Au1 Cl4 Rb1 (space group C2/c) / hybrid DFT (HSE06) / theoretical smallest direct gap 3.276 eV
CsCN5O2 (space group Cc), on the lattice of RbCN5O2 / GW (G0W0@PBE) / theoretical smallest direct gap 6.186 eV
Ba1 Mo1 O8 Tl2 W1 (space group R3m) / DFT (r2SCAN) / theoretical smallest direct gap 4.114 eV
K2 S3 (space group Cmc2₁), +0.8% strain applied along the [100] axis / evGW0@r2SCAN / theoretical smallest direct gap 3.505 eV
Ca3 O5 Si1 (space group I4/mcm) / hybrid DFT (HSE06) / theoretical smallest direct gap 5.923 eV
Au1 F6 Rb1 (space group R3̄) / DD-RSH-CAM / theoretical smallest direct gap 8.583 eV
CdHgS2 (space group Pna21), -0.75% biaxial strain in the (001) plane / DD-r2SCANH+SOC / theoretical smallest direct gap 1.514 eV
post-perovskite Ga₂O₃ / hybrid DFT (HSE06) / theoretical smallest direct gap 3.307 eV [experiment: Ga2O3 (β, C2/m): smallest direct gap = 4.9 eV (ARPES)]
Cd1 Pb4 S5 (space group I4/mmm), -1% strain applied along the [100] axis / DFT (PBEsol) / theoretical smallest direct gap 0.548 eV
As1 B4 P2 Sb1 (space group Pm) / AM05 / theoretical smallest direct gap 0.566 eV
Bi2 O2 Te1 (space group I4/mmm), uniaxially strained by +1% along [110], zero transverse strain / hybrid DFT (HSE06) / theoretical smallest direct gap 1.612 eV
As2 Pt4 Sb2 Zr3 (space group I4̄2m) / B1WC / theoretical smallest direct gap 1.611 eV
Ba1 Pb2 Te3 (space group P3̄m1), (0001)-plane biaxial strain: -0.5% / evGW0@PBEsol / theoretical smallest direct gap 1.774 eV / median energy of the optical transitions 3.370 eV
LiH3NCl (space group P21) / OFR2 / theoretical smallest direct gap 5.125 eV
tetragonal scheelite BiVO₄, (001)-plane biaxial strain: -0.8% / DSH / theoretical smallest direct gap 4.108 eV
Bi2 Br1 Cl1 O8 Sb4 (space group I4/mmm) / evGW@r2SCAN / theoretical smallest direct gap 2.549 eV